First-principles data

Calculations on Al2PAs (P3m1, No. 156) (+2.4% biaxial strain parallel to (0001)) with GW (G0W0@LDA) yield a calculated energy band gap of 1.95 eV.
Calculations on KTlI2 (P-3m1, No. 164) with PBEsol yield a wavenumber of the lowest-lying optical phonon at the Brillouin zone centre (negative if imaginary) of 41.21 cm⁻¹, an average high-frequency dielectric constant of 4.157 and an isotropically averaged refractive index n(λ → ∞) of 2.039.